Simulation summary

When BaSrPd (space group R3m) is calculated with r2SCAN+rVV10, the volume per atom is 41.5 Å³/atom.